DFT results

PtSnTe in Pca21; r²SCAN shifted to the HSE06 gap + spin-orbit coupling; RI at 589 nm (along a) 5.38; real part of the refractive index for E ∥ b at 589 nm 5.56; index of refraction for c-polarized light (589 nm) 5.29
SmNdCs2Se4 in P2/m; r²SCAN+rVV10 shifted to the HSE06 gap; refractive index along c* at a wavelength of 589 nm 2.37; real part of the refractive index for E ∥ b at 589 nm 2.50; RI at 589 nm (along a) 2.50
C10H16Cl2Si2 in P21/c; r²SCAN+rVV10 shifted to the HSE06 gap; RI at 589 nm (close to the ab-plane normal) 1.69; real part of the refractive index for E ∥ b at 589 nm 1.71; refractive index at 589 nm in a direction 6° from the a axis 1.73
NbAsO4 in P21; r²SCAN shifted to the HSE06 gap; real part of the refractive index for E ∥ b at 589 nm 1.97; RI at 589 nm (along a) 2.04; refractive index along c* at a wavelength of 589 nm 2.11
CuAlI2Cl2 in C2; r²SCAN+rVV10 shifted to the HSE06 gap; refractive index at 589 nm in a direction 5° from the a axis 1.92; real part of the refractive index for E ∥ b at 589 nm 1.92; RI at 589 nm (close to the ab-plane normal) 1.97
MnIF in P21/c; r²SCAN+U+rVV10 shifted to the HSE06 gap; real part of the refractive index for E ∥ b at 589 nm 1.97; refractive index at 589 nm at 18° to the c axis 2.00; refractive index at 589 nm in a direction 38° from the a axis 2.01
K5NaCe2S6O24 in C2/m; r²SCAN+U shifted to the HSE06 gap; refractive index at 589 nm at 25° to the c axis 1.55; real part of the refractive index for E ∥ b at 589 nm 1.57; refractive index at 589 nm in a direction 45° from the a axis 1.58
Y2CeK3S6 in C2/m; r²SCAN+rVV10 shifted to the HSE06 gap; refractive index along c* at a wavelength of 589 nm 1.98; RI at 589 nm (along a) 2.08; real part of the refractive index for E ∥ b at 589 nm 2.08
PtKCs2O2 in Pnnm; r²SCAN+rVV10 shifted to the HSE06 gap; RI at 589 nm (along a) 2.02; real part of the refractive index for E ∥ b at 589 nm 2.05; index of refraction for c-polarized light (589 nm) 1.98
Bi2NdO4Br in P4/mmm; r²SCAN shifted to the HSE06 gap; refractive index perpendicular to the c axis at 589 nm 2.43; index of refraction for c-polarized light (589 nm) 2.29
Zn2NaCs3H8 in P-3m1; r²SCAN shifted to the HSE06 gap; refractive index perpendicular to the c axis at 589 nm 1.80; index of refraction for c-polarized light (589 nm) 1.79
LaPO4 in Cmcm; r²SCAN shifted to the HSE06 gap; RI at 589 nm (along a) 1.68; real part of the refractive index for E ∥ b at 589 nm 1.74; index of refraction for c-polarized light (589 nm) 1.69 [expt.: LaPO4 (monazite, P21/c): refractive index = 1.785 (at 589 nm, least principal value), refractive index = 1.84 (at 589 nm, greatest principal value)]
Be2SnSiAs4 in I-4; r²SCAN shifted to the HSE06 gap; refractive index perpendicular to the c axis at 589 nm 3.72; index of refraction for c-polarized light (589 nm) 3.58
AlLu3O6 in R-3; r²SCAN shifted to the HSE06 gap; refractive index perpendicular to the c axis at 589 nm 1.93; index of refraction for c-polarized light (589 nm) 1.92
Sc2RaF8 in C2; r²SCAN shifted to the HSE06 gap; refractive index at 589 nm at 22° to the c axis 1.50; real part of the refractive index for E ∥ b at 589 nm 1.51; refractive index at 589 nm in a direction 13° from the a axis 1.52
CaBaSi in Pnma; r²SCAN shifted to the HSE06 gap; RI at 589 nm (along a) 4.15; real part of the refractive index for E ∥ b at 589 nm 3.39; index of refraction for c-polarized light (589 nm) 3.80
C10H7Br5O in P-1; r²SCAN+rVV10 shifted to the HSE06 gap; RI at 589 nm (close to the ab-plane normal) 1.70; refractive index at 589 nm in a direction 15° from the a axis 1.96; 589 nm refractive index along an indicatrix axis inclined at 11° to b 2.04
Ir2PdSr4O9 in P1; r²SCAN shifted to the HSE06 gap; RI at 589 nm (close to the ab-plane normal) 2.17; 589 nm refractive index along an indicatrix axis inclined at 7° to b 2.19; RI at 589 nm (almost normal to the bc plane) 3.15
MnBaSi3O9 in P-6c2; r²SCAN+U shifted to the HSE06 gap; refractive index perpendicular to the c axis at 589 nm 1.81; index of refraction for c-polarized light (589 nm) 1.84
RbThTcN4 in P21/m; r²SCAN shifted to the HSE06 gap; refractive index along c* at a wavelength of 589 nm 2.29; real part of the refractive index for E ∥ b at 589 nm 2.39; RI at 589 nm (along a) 2.80
K2Pu(BO3)2 in R-3m; r²SCAN shifted to the HSE06 gap; refractive index perpendicular to the c axis at 589 nm 1.82; index of refraction for c-polarized light (589 nm) 1.68
NpFr2O4 in I4/mmm; r²SCAN shifted to the HSE06 gap; refractive index perpendicular to the c axis at 589 nm 2.03; index of refraction for c-polarized light (589 nm) 2.01
NaCmNb4O12 in I4/mmm; r²SCAN shifted to the HSE06 gap; refractive index perpendicular to the c axis at 589 nm 2.33; index of refraction for c-polarized light (589 nm) 2.34
MnIn2TiO6 in R3; r²SCAN+U shifted to the HSE06 gap; refractive index perpendicular to the c axis at 589 nm 2.26; index of refraction for c-polarized light (589 nm) 2.18
OsNaRbF6 in P312; r²SCAN shifted to the HSE06 gap; refractive index perpendicular to the c axis at 589 nm 1.47; index of refraction for c-polarized light (589 nm) 1.45
BiCa3P in Pnma; r²SCAN+rVV10 shifted to the HSE06 gap; RI at 589 nm (along a) 4.07; real part of the refractive index for E ∥ b at 589 nm 3.97; index of refraction for c-polarized light (589 nm) 3.92
europium(II) iodide in P21/c; r²SCAN+rVV10 shifted to the HSE06 gap; refractive index at 589 nm at 27° to the c axis 2.01; refractive index at 589 nm in a direction 35° from the a axis 2.02; real part of the refractive index for E ∥ b at 589 nm 2.04
Bi2Cs8Te in Immm; r²SCAN shifted to the HSE06 gap + spin-orbit coupling; RI at 589 nm (along a) 3.08; real part of the refractive index for E ∥ b at 589 nm 3.29; index of refraction for c-polarized light (589 nm) 2.95
C20H14Br2 in P21/c; r²SCAN+rVV10 shifted to the HSE06 gap; refractive index at 589 nm in a direction 10° from the a axis 1.98; RI at 589 nm (close to the ab-plane normal) 2.19; real part of the refractive index for E ∥ b at 589 nm 2.28
C5H8ClN3 in C2/m; r²SCAN+rVV10 shifted to the HSE06 gap; refractive index at 589 nm at 8° to the c axis 1.56; RI at 589 nm (almost normal to the bc plane) 1.93; real part of the refractive index for E ∥ b at 589 nm 2.06
cesium dimolybdate in C2/m; r²SCAN+rVV10 shifted to the HSE06 gap; refractive index at 589 nm in a direction 3° from the a axis 1.74; real part of the refractive index for E ∥ b at 589 nm 1.85; RI at 589 nm (close to the ab-plane normal) 1.86
PuSr2KBr8 in P2/m; r²SCAN+rVV10 shifted to the HSE06 gap; refractive index at 589 nm at 16° to the c axis 1.68; refractive index at 589 nm in a direction 16° from the a axis 1.69; real part of the refractive index for E ∥ b at 589 nm 1.71